Computed values

DFT-r2SCAN gives Ba₂AgInP₂H₂ in Pmna a mass density of 5.28 g/cm3, a ΔE vs. competing phases of 24 meV/atom and an energy of cohesion of 3.29 eV per atom.
r2SCAN+U predicts that WMo₂O₆ in P4₂nm has a mean atomic volume of 12 Å3/atom.
DFT-r2SCAN predicts that MnCd₂In₄Pb₂ in Cmmm has a magnetic moment of 0.0 μB per atom.
DFT-r2SCAN gives ErInO₃ in R3c a compression modulus of 164 GPa.
anisotropic Eliashberg theory in r2SCAN predicts that TaNb₆Al in I4/mmm has an anisotropic Migdal–Eliashberg critical temperature Tc calculated with r²SCAN of 10.3 K.
Boltzmann equation in PET-MAD, on a structure that the potential relaxed and DFT didn't gives Ca2BN2Cl in R-3m (temperature: 300) a Tr(κL)/3 at 300 K (BTE, ML interatomic potential) of 7.22 W/(m·K), a BTE-calculated κ_latt in the direction of easiest heat flow at 300 K (ML interatomic potential) of 8.28 W/(m·K), a lowest principal lattice thermal conductivity (LTC) at 300 K from a phonon BTE calculation with a machine learning potential (MLP) of 5.10 W/(m·K), a ratio of largest to smallest principal lattice thermal conductivity at 300 K from the phonon Boltzmann equation with a machine-learnt potential of 1.62, an isotropic average of κl at 300 K in the absence of isotopic disorder (MLFF-based Boltzmann transport calculation) of 7.42 W/(m·K) and an average phonon linewidth-to-frequency ratio at 300 K from the Boltzmann transport equation with a machine-learned interatomic potential of 1.46 %.
r2SCAN+rVV10 gives Pd₅TlAs in P4/mmm a compression modulus of 154 GPa.
DFT-r2SCAN predicts that the MgTaN₂(10-10) surface in P6₃/mmc has a vacuum work function of 3.5 eV.